compound; symmetry; system; theory; remark; result
Mg3Tm; Pm-3m; -; CHGNet 0.3.0 (machine-learned potential); -; volume 25 Å^3/atom
NaCl-type lanthanum monotelluride; -; -; WC; without LO-TO splitting; highest optical phonon frequency at Γ 156 cm^-1
LiAg7O4; C2/m; +3% isotropic strain within the (100) plane; DFT-PBEsol; -; "maximum first-shell bond length around silver 2.067 Å; lattice strain Δd/d_0 of the (100) planes -5.118 %"
barium monosilicide; Cmcm; at p = 1 GPa; DFT-PBEsol; without LO-TO splitting; highest optical phonon frequency at Γ 357 cm^-1